DFT results

- KLiF2 (P4/nmm): DFT-r2SCAN CBM effective mass 0.63 m_0
- lanthanum nickel silicide (La3Ni7Si4) (#12): DFT-r2SCAN La-5d N(E_F) per eV per La atom 0.79, La-4f N(E_F) per eV per La atom 0.080, Ni-3d N(E_F) per eV per Ni atom 0.67, Si-3p N(E_F) per eV per Si atom 0.50
- Pd3AuGa4 (R3): DFT-r2SCAN ε_1 at 633 nm 1.2, dielectric loss factor ε″ at 633 nm wavelength 33
- intermetallic Sr4TlSn3 (#25): DFT-r2SCAN density of electronic states at ε_F 0.26 per eV per atom